r²SCAN ΔSCF on r²SCAN+rVV10 geometries gives a Te atom (in C3H9ClSbSiTe; bonded to Si and Sb) of the adsorbed product of the step O-SbCl2* + Te(SiMe3)2 → O-SbCl(Te(SiMe3))* + SiMe3Cl (earlier: SbCl3 binds at O-H and loses Cl as HCl) on α-cristobalite SiO2 (101) with silanol number αOH = 4.9 nm⁻² (single silanols) (adsorbate coverage of 0.61 per nm²) (remark: not checked against measurements; the product may have lower forms; less sure, as electrons probably drifted into a level that the hole pulls down) a core-level Te 3d5/2 binding-energy shift (relative to Te bonded to 2 Si in gaseous Te(SiMe3)2) of 0.03 eV and a final-state (screening) part of the Te 3d5/2 shift (relative to Te bonded to 2 Si in gaseous Te(SiMe3)2) of -0.86 eV.